Calculated properties

* ditantalum silicide (Ta$_{2}$Si) (space group I4/mcm, no. 140), titanium replacing tantalum (TiTa), 1 in 16: optB88-vdW (remark: doubtful: it includes the strain energy of another functional's geometry) ΔE$_{sub}$ -0.36 eV
* Ga4PAs3 (space group P-4m2), S substituting for P, 1 in 4: GGA-PBEsol ΔE$_{sub}$ 0.33 eV
* ZrAu (space group P4/mmm), Pt substituting for Au, 1 in 16: HSE ΔE$_{sub}$ -1.12 eV
* Li2MnBr4 (space group Cmmm), Cd substituting for Li, 1 in 8: r2SCAN+rVV10 (remark: doubtful) ΔE$_{sub}$ 3.44 eV